First-principles data

Formula & Symmetry & Method & Result \\
\hline
intermetallic Sr3Au4Ga4 & Immm, no. 71 & DFT-r2SCAN & resistivity × MFP, worst axis 31.9 ×10⁻¹⁶ Ω m² \\
NaCdGe (sodium cadmium germanide) & Imm2, no. 44 & DFT-r2SCAN & resistivity × MFP, worst axis 37.2 ×10⁻¹⁶ Ω m² \\
intermetallic V2WRh9 & R-3m, no. 166 & DFT-r2SCAN & resistivity × MFP, worst axis 13.9 ×10⁻¹⁶ Ω m² \\
CoTeSe2 & P2_1/m, no. 11 & r²SCAN+rVV10 & resistivity × MFP, worst axis 70.8 ×10⁻¹⁶ Ω m² \\
Sc3P2S & Immm, no. 71 & DFT-r2SCAN & resistivity × MFP, worst axis 20.7 ×10⁻¹⁶ Ω m² \\
intermetallic PdCu2Zn6 & P-62m, no. 189 & DFT-r2SCAN & resistivity × MFP, worst axis 10.7 ×10⁻¹⁶ Ω m² \\
Sr2Pb3 & P4/mbm & DFT-r2SCAN & resistivity × MFP, worst axis 23.1 ×10⁻¹⁶ Ω m² \\
BaLaSe2 (barium lanthanum selenide) & P6_3/mmc, no. 194 & r²SCAN+rVV10 & resistivity × MFP, worst axis 26.2 ×10⁻¹⁶ Ω m² \\
Nb10C7 (niobium carbide) & C2/m, no. 12 & DFT-r2SCAN & resistivity × MFP, worst axis 30.9 ×10⁻¹⁶ Ω m² \\
intermetallic Pd4Cu4Ag & P-1, no. 2 & DFT-r2SCAN & resistivity × MFP, worst axis 14.3 ×10⁻¹⁶ Ω m² \\
intermetallic La11Cu4Al9 & Cmmm, no. 65 & DFT-r2SCAN & resistivity × MFP, worst axis 59.8 ×10⁻¹⁶ Ω m² \\
YFe2GeSi & I4mm, no. 107 & DFT-r2SCAN & resistivity × MFP, worst axis 23.3 ×10⁻¹⁶ Ω m²; degree of spin polarization of the current 80 % \\